PBEsol run on Ga4N2PAs [R3m], using the Al4N2PAs cell parameters finished: density of states within about 0.2 eV of the Fermi level = 0.111 states/eV per atom
AM05 run on ZrVAg [P4/nmm], at 2.5 GPa finished: density of states within about 0.2 eV of the Fermi level = 0.793 states/eV per atom
r2SCAN+SOC run on NbPt2 [I4/mmm] finished: density of states within about 0.2 eV of the Fermi level = 0.452 states/eV per atom, mean Fermi velocity = 4.764 10⁵ m/s
MS-PBEl run on fluorite-type LaH2 [Fm-3m] finished: density of states within about 0.2 eV of the Fermi level = 0.305 states/eV per atom, mean Fermi velocity = 5.312 10⁵ m/s
optB88-vdW run on Mg5Au [P4/mmm] finished: density of states within about 0.2 eV of the Fermi level = 0.370 states/eV per atom
optB88-vdW run on Ti6N [P-31m] finished: density of states within about 0.2 eV of the Fermi level = 0.879 states/eV per atom
PBEsol run on L10 VIr [P4/mmm], +1.8% shear strain between [110] and [001] finished: density of states within about 0.2 eV of the Fermi level = 1.083 states/eV per atom, mean Fermi velocity = 4.479 10⁵ m/s, energy relative to the unstrained cell = 2.293 meV/atom, shear stress = 3.010 GPa
HSE12 run on La2Ge2Se [R-3m], +1.5% shear strain between [0001] and [11-20] finished: density of states within about 0.2 eV of the Fermi level = 0.243 states/eV per atom, energy relative to the unstrained cell = 0.859 meV/atom, shear stress = 0.711 GPa
TASK run on LaPdGaZn [R3m] finished: density of states within about 0.2 eV of the Fermi level = 0.752 states/eV per atom, mean Fermi velocity = 4.393 10⁵ m/s
PBEsol+SOC run on NiAs-type vanadium monosulfide [P6_3/mmc] finished: density of states within about 0.2 eV of the Fermi level = 0.773 states/eV per atom
r2SCAN run on LaNi2Ga2 [I4/mmm] finished: density of states within about 0.2 eV of the Fermi level = 0.850 states/eV per atom
vdW-DF-cx run on Ru2GaAl [P4/mmm], using the Co2GaAl cell parameters finished: density of states within about 0.2 eV of the Fermi level = 0.650 states/eV per atom, mean Fermi velocity = 5.346 10⁵ m/s